Calculated properties

the gas-phase reaction Ta((CH3)3CN)(N(CH3)2)3 → Ta(N(CH3)2)3 + (CH3)3CN by RPBE//PBE0-D3(BJ) (remark: not checked against measurements; a species has a lower, rearranged form) -> ΔH_298K of reaction 535.9 kJ mol⁻¹
the gas-phase oxidative addition Ir(acac)(CO) + N2H4 → Ir(acac)(NH2)2(CO), acac: acetylacetonate by PW6B95-D3(BJ)//ωB97X-D3(BJ) (remark: the same calculation in ωB97M-V missed its lab check on transition metals' reaction enthalpies) -> 298 K reaction enthalpy -206.2 kJ mol⁻¹
gas-phase reaction MoOBr3 → MoBr3 + O by RPBE//PBE0-D3(BJ) (remark: not checked against measurements) -> ΔH_298K of reaction 620.2 kJ mol⁻¹
gas-phase reaction GaH2I → GaH + HI by ωB97M(2)//PBE0-D3(BJ) (remark: not checked against measurements) -> ΔH_298K for the reaction 195.8 kJ mol⁻¹
the gas-phase reaction MoO2F → MoO2 + F by rev-vdW-DF2//PBE0-D3(BJ) -> ΔH_298K of reaction 602.1 kJ mol⁻¹
gas-phase formation of Mo(SiH3)F4 and HF from MoF5 and SiH4 by silylation by CCSD(T)//ωB97X-D3(BJ) (remark: not checked against measurements) -> 298 K reaction enthalpy 55.5 kJ mol⁻¹
the gas-phase reaction (CH3)2NNH2 → CH3NNH2 + CH3 by RPBE//PBE0-D3(BJ) (remark: not checked against measurements) -> ΔH_298K of reaction 216.8 kJ mol⁻¹
gas-phase reaction CoF2 → CoF + F by r2SCAN+rVV10//PBE0-D3(BJ) -> ΔH_298K of reaction 532.5 kJ mol⁻¹
reaction of NbBr5 with HI to form NbBr4I and HBr in the gas phase by CCSD(T)//ωB97X-D3(BJ) (remark: the same calculation in ωB97M-V missed its lab check on transition metals' reaction enthalpies) -> 298 K reaction enthalpy 2.3 kJ mol⁻¹
reaction of MoBr4 with HI to form MoBr3I and HBr in the gas phase by r2SCAN-D4//ωB97X-D3(BJ) (remark: the same calculation in ωB97M-V missed its lab check on transition metals' reaction enthalpies) -> 298 K reaction enthalpy -0.2 kJ mol⁻¹
the gas-phase reaction SiCl2I2 → SiCl2 + I2 by ωB97M(2)//PBE0-D3(BJ) (remark: not checked against measurements) -> ΔH_298K of reaction 283.0 kJ mol⁻¹
gas-phase reaction Sn(OEt)2 → SnH(OEt) + MeCHO by PBE0-D3(BJ) (remark: not checked against measurements) -> ΔH_298K for the reaction 153.9 kJ mol⁻¹, reaction entropy at 298 K and 1 bar 173 J/(mol K)
gas-phase addition of BH3 to MoO2Cl2 to form MoH(O)(BH2O)Cl2 by r2SCAN-D4//ωB97X-D3(BJ) (remark: not checked against measurements) -> 298 K reaction enthalpy -79.7 kJ mol⁻¹
gas-phase reaction Al(N(CH3)2)2(EtCp) → Al(N(CH3)2)2 + EtCp by ωB97M-V//PBE0-D3(BJ) (remark: not checked against measurements) -> ΔH_298K of reaction 332.4 kJ mol⁻¹
the gas-phase ligand exchange IrH(CO)4 + AlCl3 → IrCl(CO)4 + AlHCl2 by ωB97M-V//ωB97X-D3(BJ) (remark: not checked against measurements) -> 298 K reaction enthalpy 148.9 kJ mol⁻¹, Δ_rG(100 °C, 1 bar) 145.8 kJ mol⁻¹, Δ_rG(200 °C, 1 bar) 145.0 kJ mol⁻¹, Δ_rG(300 °C, 1 bar) 144.3 kJ mol⁻¹, Δ_rG(400 °C, 1 bar) 143.5 kJ mol⁻¹
gas-phase reaction SnH3(NEtMe) → SnH2 + HNEtMe by PBE0-D3(BJ) (remark: not checked against measurements) -> ΔH_298K for the reaction 65.6 kJ mol⁻¹, reaction entropy at 298 K and 1 bar 156 J/(mol K)
gas-phase abstraction Rh(cod)Cp + CH3 → Rh(cyclo[CH2CH2CHCHCH2CHCHCH])Cp + CH4, cod: 1,5-cyclooctadiene by ωB97M-V//ωB97X-D3(BJ) (remark: this method missed its lab check on transition metals' reaction enthalpies) -> 298 K reaction enthalpy -67.6 kJ mol⁻¹, Δ_rG(100 °C, 1 bar) -68.3 kJ mol⁻¹, Δ_rG(200 °C, 1 bar) -68.4 kJ mol⁻¹, Δ_rG(300 °C, 1 bar) -68.4 kJ mol⁻¹, Δ_rG(400 °C, 1 bar) -68.5 kJ mol⁻¹
gas-phase ligand exchange MoH2Cp2 + Al(CH3)3 → MoH(CH3)Cp2 + AlH(CH3)2 by ωB97M-V//ωB97X-D3(BJ) (remark: not checked against measurements) -> 298 K reaction enthalpy 83.3 kJ mol⁻¹, Δ_rG(100 °C, 1 bar) 83.9 kJ mol⁻¹, Δ_rG(200 °C, 1 bar) 83.7 kJ mol⁻¹, Δ_rG(300 °C, 1 bar) 83.5 kJ mol⁻¹, Δ_rG(400 °C, 1 bar) 83.3 kJ mol⁻¹
exchange reaction Si(CH3)4(g) + Si2H6(g) → SiH(CH3)3(g) + CH3SiH2SiH3(g) by CCSD(T)//ωB97X-D3(BJ) (remark: not checked against measurements) -> 298 K reaction enthalpy 7.6 kJ mol⁻¹
the gas-phase reaction In(tBu)Cl2 → InHCl2 + Me2C=CH2 by r2SCAN-D4//PBE0-D3(BJ) (remark: not checked against measurements) -> ΔH_298K for the reaction 91.1 kJ mol⁻¹
gas-phase reaction Ge2H6 + NH3 → GeH2(GeH3)(NH2) + H2 by r2SCAN-D4//PBE0-D3(BJ) (remark: not checked against measurements) -> ΔH_298K for the reaction 17.9 kJ mol⁻¹
gas-phase reaction between MoO2Cl2 and SiCl2 yielding the insertion product MoO2(SiCl3)Cl by PW6B95-D3(BJ)//ωB97X-D3(BJ) (remark: the same calculation in ωB97M-V missed its lab check on transition metals' reaction enthalpies; a species has a lower, rearranged form) -> 298 K reaction enthalpy -114.8 kJ mol⁻¹
gas-phase reaction Al(Me-amd)Cl2 → AlCl2 + Me-amd, Me-amd: N,N'-dimethylacetamidinate by rev-vdW-DF2//PBE0-D3(BJ) (remark: not checked against measurements) -> ΔH_298K of reaction 478.0 kJ mol⁻¹
gas-phase silylation ScCp2Cl + SiH4 → Sc(SiH3)Cp2 + HCl by PBE0-D3(BJ)//ωB97X-D3(BJ) (remark: not checked against measurements) -> 298 K reaction enthalpy 186.5 kJ mol⁻¹